First-principles data

At the LAK on r2SCAN geometries level, an In atom (bonded to 6 O; 2.96 Å from the defect) at interstitial H (charge -1; as a hydroxyl; nearest metals Ga at 2.3 Å, Zn at 2.5 Å, Zn at 2.6 Å, In at 3.0 Å and Zn at 3.1 Å) in a-InGaZnO4 (cooling rate 3 K/ps) (remark: such values missed their lab check, which had only other elements; a learned potential made the glass; it may ionize in a larger cell; metals trap two of the electrons, and in HSE06 such forms are almost never as stable as charge +1) shows a ¹¹⁵In quadrupole coupling C_Q (eQV_zz/h) of -245 MHz.